First-principles data

Formula & Space group & Case & Theory & Remark & Result \\
\hline
hexagonal Ac1 Pb1 Pt1 & P6$_3$/mmc & - & r2SCAN meta-GGA & the magnetic order is undecided & net magnetic moment 0.18 μB per atom \\
rhombohedral Fe6 Mo1 Ta2 & R$\bar{3}$m & double counting: fixed, bands: pbesol, kelvin: 600 & PBEsol+DMFT at 600 K with a fixed double counting, paramagnetic & - & paramagnet's gap by DMFT 0.0 eV; mass enhancement by DMFT 1.61; electronic heat capacity coefficient γ by DMFT, per formula unit 52.2 mJ/(mol K²); paramagnet's largest lasting local moment along one axis by DMFT 0.65 μB; largest instantaneous local moment along one axis by DMFT 1.91 μB \\
monoclinic B1 Ir1 Mn1 & Pm & - & r2SCAN meta-GGA & - & shear modulus 89 GPa; Young's modulus 232 GPa \\
tetragonal Al1 Cr1 Ga2 Ru4 (001) surface & I4/mmm & - & r2SCAN meta-GGA & - & work function 4.53 eV \\
ZrCoRh2 & P4/mmm & - & r2SCAN meta-GGA & - & density 9.92 g/cm³; energy above competing phases 48 meV/atom; cohesive energy 5.89 eV/atom; states at Fermi level 0.49 per eV per atom \\
Re2BrCl7 & P21/c & - & r2SCAN+rVV10 & - & calculated band gap 1.41 eV \\
tetragonal Ge1 Pt4 & P4/nbm & - & r2SCAN meta-GGA & - & net magnetic moment 0.00 μB per atom \\
MgScV2MoN5 & P63mc & (10-17) surface & GGA-PBEsol & - & surface energy 1.92 J/m² \\
Mo3N4 & Cmcm & - & r2SCAN meta-GGA & - & volume 10.7 Å³ per atom \\
monoclinic Mg1 O5 Sc1 Ta1 & P2$_1$/c & - & r2SCAN+U & - & net magnetic moment 0.00 μB per atom \\
triclinic Mo1 Se3 & P1 & - & r2SCAN+rVV10 & - & volume 22.6 Å³ per atom \\
trigonal B3 Cr2 La2 & P$\bar{3}$m1 & - & r2SCAN meta-GGA & - & volume 18.4 Å³ per atom \\